{"formula": "Al1 N1", "sg": "No. 216", "case": "in tension along [111], other stresses relaxed", "xc": "RPBE", "true tensile stress at 1% strain [GPa]": 3.96, "true tensile stress at 2.5% strain [GPa]": 9.72, "true tensile stress at 5% strain [GPa]": 18.6, "true tensile stress at 7.5% strain [GPa]": 26.3, "true tensile stress at 10% strain [GPa]": 32.2, "true tensile stress at 12.5% strain [GPa]": 35.7}
{"formula": "C", "sg": "Fd-3m", "case": "Sn on C's site next to interstitial C, charge +1, Cs symmetry, local vibrational mode: the 2nd highest of 4 found about its light atoms", "xc": "PBEsol at r²SCAN's lattice", "remark": "the defect has a further local mode, which wasn't calculated", "harmonic vibrational frequency [1/cm]": 1669}